When Ta2Nb4SnC2P3 (P-6m2, no. 187) is calculated with DFT (r2SCAN), the ρ_calc is 8.86 g/cm3, the energy relative to competing phases is 48 meV per atom, the cohesive energy E_c is 6.66 eV atom⁻¹ and the density of states at the Fermi level is 0.28 per eV per atom.
When ZrNbAl6 (P4/mmm, no. 123) is calculated with DFT (r2SCAN), the ρ_calc is 4.33 g/cm3, the energy relative to competing phases is 22 meV per atom, the cohesive energy E_c is 4.69 eV atom⁻¹ and the density of states at the Fermi level is 0.22 per eV per atom.